HSE06 ΔSCF on r2SCAN geometries run on baddeleyite-type hafnium dioxide, nitrogen–silicon defect pair (N_O–Si_Hf), charge -1, on the O site with 4 Hf at 2.14 to 2.25 Å, atom: Hf with 6 O at 2.07 to 2.27 Å and 1 N at 2.30 Å, 2.3 Å from the defect (remark: such values missed their lab check, which had only other elements; the frozen core may make Hf's shifts 10 to 20% too large) finished: Hf 4f BE shift vs. pristine crystal = -0.42 eV
DFT (r2SCAN) run on zirconium-doped wurtzite Zn₀.₆₇Mg₀.₃₃O (4.17% of the cation sites) with 4.17% compensating cation vacancies, zero external stress, random alloy modelled by one Zn₂₈Mg₁₆Zr₂O₄₈ SQS, no domain walls (remark: not checked against measurements) finished: piezoelectric stress constant e33 = 1.59 C/m2, piezoelectric stress constant e31 = -0.47 C/m2, piezoelectric stress constant e15 = -0.36 C/m2, piezoelectric stress constant e31,f of a clamped thin film = -1.64 C/m2
LAK on r2SCAN geometries run on amorphous InGaZnO₄ with a low mass density of 4.75 g cm⁻³, Zn atom (bonded to 4 O; 3.72 Å from the defect) at an O vacancy (charge 0; the missing O was bonded to 1 In, 1 Ga and 1 Zn; nearest metals In at 1.7 Å, Ga at 1.7 Å, Zn at 2.4 Å, Ga at 3.0 Å and Zn at 3.7 Å) (remark: such values missed their lab check; a learned potential made the glass) finished: ⁶⁷Zn NQCC (C_Q) = 29.9 MHz
LAK on r2SCAN geometries run on a-In–Ga–Zn–O with cation ratio In:Ga:Zn = 3:2:1, Zn atom (bonded to 5 O; to 4 O without the defect; 4.00 Å from the defect) at an O vacancy holding one H (charge -1; as H on metal; the missing O was bonded to 2 In and 2 Ga; nearest metals In at 2.0 Å, In at 2.3 Å, Ga at 2.3 Å, Ga at 2.3 Å and In at 2.9 Å) (remark: such values missed their lab check; a learned potential made the glass; it may ionize in a larger cell; metals trap two of the electrons, and in HSE06 such forms are almost never as stable as charge +1) finished: ⁶⁷Zn NQCC (C_Q) = 21.6 MHz
r2SCAN-D4//ωB97X-D3(BJ) run on the gas-phase dissociative ionization e⁻ + C2F3Cl → C2F3 + Cl⁺ + 2 e⁻, parent molecule: chlorotrifluoroethylene finished: E_th (thermochemical, 0 K) = 17.08 eV
a collision-limit estimate on ωB97M-V//PBE0-D3(BJ) run on gas-phase reaction GeCl2(OiPr)2 → GeCl(OiPr)2 + Cl (remark: not checked against measurements) finished: upper limit of log10 k∞ (k∞ in s⁻¹) at 200 °C = -25.6, upper limit of log10 k∞ (k∞ in s⁻¹) at 300 °C = -18.1, upper limit of log10 k∞ (k∞ in s⁻¹) at 400 °C = -12.8
DFT (r2SCAN) run on a-In–Ga–Zn–O with cation ratio In:Ga:Zn = 1:3:2, O atom (bonded to 2 Ga and 1 Zn; 3.16 Å from the defect) at an O vacancy (charge 0; the missing O was bonded to 2 In and 1 Ga; nearest metals In at 1.6 Å, Ga at 1.9 Å, In at 2.0 Å, Ga at 3.2 Å and Ga at 3.2 Å) (remark: not checked against measurements; a learned potential made the glass; with the core hole its sign may differ) finished: initial-state O 1s core-level binding energy shift relative to the O average in the defect-free film = 0.45 eV, initial-state O 1s core-level shift (CLS) from the same atom's binding energy in the pristine structure = 0.10 eV
r2SCAN + T-matrix and Boltzmann transport run on 3C-carborundum (space group F4̄3m), rhodium-for-carbon substitution, charge state +1, free-carrier scattering neglected, defect concentration 1 × 10²⁰ cm⁻³ (remark: this method missed its lab check on dopants that give free carriers; the defect's scattering is probably a little low; may not be converged in the phonon mesh) finished: relative lowering of the 300 K lattice thermal conductivity = 59 %, increase in thermal resistivity at 300 K = 2.9 m K/kW